{"compound": "SrRh2Ga2", "space_group": "I4/mmm, tetragonal", "method": "r2SCAN meta-GGA", "unscreened free-carrier plasma energy ħω_p [eV]": 2.63, "first (lowest) plasmon energy [eV]": 13.03, "Q_LSP (−ε′/ε″) at 633 nm": 0.39, "solar-weighted absorptance of an optically thick sample [%]": 41, "daylight transmission at 10 nm thickness [%]": 31, "bandwidth of hyperbolic dispersion [eV]": 0.00}
{"compound": "YZr2Pt9", "space_group": "P4/mmm, tetragonal", "method": "r2SCAN meta-GGA", "unscreened free-carrier plasma energy ħω_p [eV]": 3.50, "first (lowest) plasmon energy [eV]": 12.87, "solar-weighted absorptance of an optically thick sample [%]": 45, "daylight transmission at 10 nm thickness [%]": 12, "bandwidth of hyperbolic dispersion [eV]": 0.00, "average interband contribution to Im(ε) in the 800–2500 nm range": 13}
{"compound": "CuCoTe4", "space_group": "C2/m, monoclinic", "method": "r2SCAN meta-GGA", "unscreened free-carrier plasma energy ħω_p [eV]": 3.76, "lowest principal unscreened plasma frequency [eV]": 2.46, "first (lowest) plasmon energy [eV]": 17.80, "Q_LSP (−ε′/ε″) at 633 nm": 0.30, "solar-weighted absorptance of an optically thick sample [%]": 39, "daylight transmission at 10 nm thickness [%]": 22}
{"compound": "La3Pd7P4", "space_group": "C2/m", "method": "r2SCAN meta-GGA", "unscreened free-carrier plasma energy ħω_p [eV]": 2.49, "lowest principal unscreened plasma frequency [eV]": 1.88, "first (lowest) plasmon energy [eV]": 14.04, "solar-weighted absorptance of an optically thick sample [%]": 52, "daylight transmission at 10 nm thickness [%]": 28, "bandwidth of hyperbolic dispersion [eV]": 0.00}
{"compound": "Zr5Ni4Al", "space_group": "P4/m, tetragonal", "method": "r2SCAN meta-GGA", "unscreened free-carrier plasma energy ħω_p [eV]": 2.64, "lowest principal unscreened plasma frequency [eV]": 2.20, "first (lowest) plasmon energy [eV]": 15.55, "Q_LSP (−ε′/ε″) at 633 nm": 0.07, "solar-weighted absorptance of an optically thick sample [%]": 40, "daylight transmission at 10 nm thickness [%]": 21}
{"compound": "Ca6In2O", "space_group": "Fm-3m, cubic", "method": "r2SCAN meta-GGA", "unscreened free-carrier plasma energy ħω_p [eV]": 2.84, "first (lowest) plasmon energy [eV]": 8.85, "Q_LSP (−ε′/ε″) at 633 nm": 0.20, "solar-weighted absorptance of an optically thick sample [%]": 53, "daylight transmission at 10 nm thickness [%]": 34, "average interband contribution to Im(ε) in the 800–2500 nm range": 7.5}
{"compound": "BaRh2Bi2", "space_group": "P2_1/m, monoclinic", "method": "r2SCAN+rVV10", "unscreened free-carrier plasma energy ħω_p [eV]": 3.43, "lowest principal unscreened plasma frequency [eV]": 2.08, "first (lowest) plasmon energy [eV]": 10.89, "Q_LSP (−ε′/ε″) at 633 nm": 0.33, "solar-weighted absorptance of an optically thick sample [%]": 44, "daylight transmission at 10 nm thickness [%]": 40}
{"compound": "La3Rh2Ir", "space_group": "C2/m", "method": "r2SCAN meta-GGA", "unscreened free-carrier plasma energy ħω_p [eV]": 3.05, "lowest principal unscreened plasma frequency [eV]": 2.98, "first (lowest) plasmon energy [eV]": 10.50, "solar-weighted absorptance of an optically thick sample [%]": 51, "daylight transmission at 10 nm thickness [%]": 25, "bandwidth of hyperbolic dispersion [eV]": 0.00}
{"compound": "Y3Ag2Sn4", "space_group": "C2/m", "method": "r2SCAN meta-GGA", "unscreened free-carrier plasma energy ħω_p [eV]": 3.01, "lowest principal unscreened plasma frequency [eV]": 2.44, "first (lowest) plasmon energy [eV]": 13.06, "solar-weighted absorptance of an optically thick sample [%]": 48, "daylight transmission at 10 nm thickness [%]": 22, "bandwidth of hyperbolic dispersion [eV]": 0.00}
{"compound": "Sc4Rh2Ga", "space_group": "R-3m", "method": "r2SCAN meta-GGA", "unscreened free-carrier plasma energy ħω_p [eV]": 2.96, "lowest principal unscreened plasma frequency [eV]": 2.81, "first (lowest) plasmon energy [eV]": 13.15, "Q_LSP (−ε′/ε″) at 633 nm": 0.04, "solar-weighted absorptance of an optically thick sample [%]": 47, "daylight transmission at 10 nm thickness [%]": 36}
{"compound": "Ca2MgPt4Sn3", "space_group": "P-4m2, tetragonal", "method": "r2SCAN meta-GGA", "unscreened free-carrier plasma energy ħω_p [eV]": 4.54, "lowest principal unscreened plasma frequency [eV]": 3.46, "first (lowest) plasmon energy [eV]": 12.31, "Q_LSP (−ε′/ε″) at 633 nm": 0.97, "solar-weighted absorptance of an optically thick sample [%]": 35, "daylight transmission at 10 nm thickness [%]": 45}
{"compound": "MgRu2Sn", "space_group": "P4/mmm, tetragonal", "method": "r2SCAN meta-GGA", "unscreened free-carrier plasma energy ħω_p [eV]": 6.06, "first (lowest) plasmon energy [eV]": 19.24, "solar-weighted absorptance of an optically thick sample [%]": 39, "daylight transmission at 10 nm thickness [%]": 34, "bandwidth of hyperbolic dispersion [eV]": 0.00, "average interband contribution to Im(ε) in the 800–2500 nm range": 14}